With r²SCAN+rVV10, we obtain for In$_2$Ga$_4$SeS$_5$ in Cc a formation energy of -0.72 eV/atom.